Calculated properties

r²SCAN on HSE06 geometries predicts that N$_{B}$–C$_{B}$ in h-boron nitride (P6$_{3}$/mmc, hexagonal) (at the measured lattice, charge 0, spin 1/2, about C1 symmetry, nucleus: B with 3 N at 1.43 to 1.44 Å, 2.42 Å from the atom with the most spin, the higher in isotropic coupling's size of 2 such) (remark: in a test radical the isotropic part was over 25% off the all-electron value) has an isotropic ¹¹B hyperfine coupling constant of 18.3 MHz and an A$_{dip}$(¹¹B) (A∥ = A$_{iso}$ + 2A_dip) of 2.85 MHz.
PBEsol on HSE06 geometries predicts that B on C's site next to S on C's site in 4H-SiC (P63mc) (4H polytype, charge 0, spin 1/2, on the hexagonal site of C and the quasi-cubic site of C, about C1 symmetry, nucleus: B with 4 Si at 1.87 to 1.92 Å, part of the defect, 4.82 Å from the atom with the most spin) (remark: probably depends on the cell's size) has an isotropic ¹¹B hyperfine coupling constant of 0.01 MHz, an A$_{dip}$(¹¹B) (A∥ = A$_{iso}$ + 2A_dip) of 0.10 MHz, an e²qQ/h for ¹¹B of -0.19 MHz and a spin density integrated over the atom's Voronoi cell of 0.001 electrons.